| crystal | space group | system | method | remark | result |
|---|---|---|---|---|---|
| amorphous InGaO_x (In/Ga = 3/1) | - | In atom (bonded to 6 O; 3.90 Å from the defect) at interstitial H (charge +1; as a hydroxyl; nearest metals In at 2.7 Å, In at 2.7 Å, In at 2.8 Å, Ga at 3.1 Å and In at 3.5 Å) | HSE06 on r²SCAN geometries | such values missed their lab check, which had only other elements; a learned potential made the glass | QCC C_Q for In-115 -223 MHz |
| amorphous SiO2 on amorphous InGaZnO4 (model 2) | - | Zn atom (bonded to 3 O at 1.89 to 1.97 Å and 1 F at 2.14 Å; bonded to the added F; 4.2 Å into the amorphous InGaZnO4 from the interface) at an O vacancy with added F (charge +1; 3.5 Å into the amorphous InGaZnO4 from the interface) in a stack | r²SCAN ΔSCF on HSE06 geometries | atoms' shifts narrowly missed their lab check; one small model of the interface | Zn 2p binding energy shift with respect to the same atom without the defect 0.85 eV |
| the reaction AlF* + H* → Al* + HF* on Pt(111) | - | - | harmonic transition-state theory on optB88-vdW//rev-vdW-DF2 | the same calculation in rev-vdW-DF2 missed its lab check on barriers; no saddle, and the path may rise further | log10 k<sub>fwd</sub> (s⁻¹ per site, unit coverages) at 200 °C -10.6; log10 k<sub>fwd</sub> (s⁻¹ per site, unit coverages) at 300 °C -6.0; log10 k<sub>fwd</sub> (s⁻¹ per site, unit coverages) at 400 °C -2.7; lg(k<sub>rev</sub>/s⁻¹) at 300 °C, site-normalised, unit coverages 13.1 |
| oxidative attack of H<sub>2</sub>O<sub>2</sub> on the Si–Si bond of the SiGe model cluster SiF<sub>3</sub>-Si(GeH<sub>3</sub>)<sub>3</sub> in aqueous solution | - | with 3 extra water molecules treated explicitly, 1 mol L⁻¹ etchant, oxidation via a multistep mechanism | ωB97M-V/SMD//B3LYP-D4 | this method missed its lab check | relative Gibbs energy of the pre-reactive complex (25 °C, separated reactants as zero) 33.3 kJ/mol; ΔG‡(TS1) vs. separated reactants (Si–O formation + H transfer, 25 °C) 36.4 kJ/mol; Gibbs free energy of the intermediate (adduct) relative to the separated reactants at 25 °C 33.2 kJ/mol; Gibbs energy of the second transition state relative to the separated reactants (2 Si-O bonds form, Si-Si breaks, O-O breaks and H transfer, 25 °C) 67.7 kJ/mol; Gibbs free energy of the product complex relative to the separated reactants at 25 °C -492.5 kJ/mol |
| a free-standing (100) film of 6 cation layers cut from polar orthorhombic (Pca21) HfO2 | - | polar axis c, 1×2 cell, bare, doped with 1 Si for Hf per 51 Å² cell, dopants in the second cation layer | PBEsol on r²SCAN+rVV10 geometries | the same calculation in r2SCAN+rVV10 missed its lab check; the doped film is only metastable; includes the doped film's leaving its phase with the dopants in the middle | segregation energy relative to the film center (negative = favorable) 0.199 eV per Si |
| amorphous GaZnO_x (Ga/Zn = 5/1) | - | O atom (neighbours Ga at 1.83 Å (which has 4 O), Ga at 1.90 Å (4 O), Zn at 1.95 Å (4 O)), defect-free quenched configuration #7, spectral broadening 1 eV, measured ZnO peak used as the energy calibration standard | r²SCAN with half a core hole | such values missed their lab check; a learned potential made the glass | O K-edge absorption threshold (taken at a cross-section of 0.25 Mb) 532.65 eV; O K-edge XAS intensity-weighted average energy (IWAE, 528–548 eV) 539.24 eV; energy of the sole O K-edge XANES peak 538.1 eV |
| SiO<sub>2</sub>/4H-SiC(1-100) | - | C atom (bonded to 1 H at 1.10 Å and 3 Si at 1.89 Å; bonded to the added H; 3.0 Å into the 4H-SiC from the interface) at interstitial H (charge +1; 2.1 Å into the 4H-SiC from the interface) in a stack | HSE06 ΔSCF | atoms' shifts narrowly missed their lab check; one small model of the interface | C 1s core-level shift relative to the mean binding energy inside defect-free 4H-SiC 1.31 eV |
| SiO<sub>2</sub> | P4<sub>2</sub>/mnm, no. 136 | rutile-type, [110] uniaxial tension, all other stress components relaxed | r2SCAN | past the first instability in r2SCAN | lateral strain in the [001] direction at 20% elongation -3.8 % |
| rock salt Zn0.67Mg0.33O with Na on 8.33% of the cation sites and compensating vacancies on 4.17% of the O sites | - | stress-free, one quasi-random Zn28Mg16Na4O46 cell | r²SCAN+rVV10 | - | average Bader charge per Zn atom 1.30 e; average Bader charge per Mg atom 1.75 e; average Bader charge per Na atom 0.85 e; average Bader charge per O atom -1.47 e |
| aqueous cleavage of the Si-O bond of Si(OH)3-OSO2OH (a cluster model of SiO2 in sulfuric acid) by H2PO4⁻ | - | 3 extra explicit H2O, [etchant] = 1 M, associative pathway | r²SCAN-D4/SMD//B3LYP-D4 | this method missed its lab check; the change with temperature is unreliable | lg(k/s⁻¹) per bond from Eyring theory at 80 °C and c(etchant) = 1 mol/L 8.4; lg(k/s⁻¹) per bond from Eyring theory at 160 °C and c(etchant) = 1 mol/L 9.2 |
| wurtzite AlN | P63mc | Mg on Al's site next to Mg on Al's site, charge -1, spin 1/2, about Cs symmetry, nucleus: Mg with 4 N at 1.99 to 2.14 Å, part of the defect, 2.14 Å from the atom with the most spin | r²SCAN on HSE06 geometries | - | ²⁵Mg quadrupolar coupling constant C<sub>Q</sub> 15.6 MHz; site spin magnetisation (Voronoi-cell integration) 0.019 electrons |
| bixbyite In<sub>2</sub>O<sub>3</sub> | Ia-3, no. 206 | nitrogen–aluminum defect pair (NO–AlIn), charge +2, spin 1/2, on the In site with 6 O at a mean 2.19 Å, about C1 symmetry, nucleus: In with 6 O at 2.13 to 2.36 Å, 3.34 Å from the atom with the most spin | r²SCAN on HSE06 geometries | the isotropic part lacks core polarization | A<sub>iso</sub>(¹¹⁵In) 98.8 MHz; anisotropic ¹¹⁵In hyperfine interaction constant b (A∥ = a + 2b) 7.66 MHz |
| cyclo[CH(SiH)CHCHCHCH](ads) → C5H5(ads) + SiH(ads) over Si/Ti-terminated Ti<sub>5</sub>Si<sub>3</sub> (0001) | - | - | optB88-vdW//rev-vdW-DF2 | the same calculation in rev-vdW-DF2 missed its lab check; the program warned about an electronic state | activation energy from the adsorbed reactant 0.22 eV |
| amorphous InGaO_x (In/Ga = 1/5) | - | O atom (bonded to 1 In and 2 Ga; to 1 In and 3 Ga without the defect; 3.13 Å from the defect) at an O vacancy (charge 0; the missing O was bonded to 3 Ga; nearest metals Ga at 1.5 Å, Ga at 2.0 Å, Ga at 2.1 Å, In at 3.5 Å and Ga at 3.7 Å) | r2SCAN | not checked against measurements; a learned potential made the glass; with the core hole its sign may differ | initial-state O 1s core-level binding energy shift relative to the O average in the defect-free film 0.64 eV; O 1s BE shift (initial state only, same atom, defective minus pristine) -0.46 eV |
| gaseous WOCl4(OH2) | - | name: aquatetrachlorooxotungsten | G0W0@ωB97X-D3(BJ)//ωB97X-D3(BJ) | not checked against measurements | BE of occupied level 19 (levels counted from the highest, degeneracies grouped) 29.5 eV; BE of occupied level 20 (levels counted from the highest, degeneracies grouped) 34.3 eV |
| amorphous InZnO_x (In/Zn = 2/1) | - | O atom (bonded to 1 In and 3 Zn at 2.00 to 2.18 Å), defect-free quenched configuration #8 | HSE06 on r²SCAN geometries | such values missed their lab check; a learned potential made the glass | ¹⁷O C_Q 2.48 MHz |